First-principles data

According to r2SCAN+U, Li3FeSiO5 (space group Pna21) has a formation enthalpy of -2.46 eV per atom.
At the DFT-r2SCAN level, Zn4Pd5Hf (space group P4/mmm, No. 123) shows a formation enthalpy of -0.60 eV per atom.